{"compound": "CaCl₆K₂V", "space_group": "Fm3̄m, cubic", "method": "HSE06", "maximum magnitude of the atomic-sphere moment μ(V) [Bohr magnetons]": 2.48}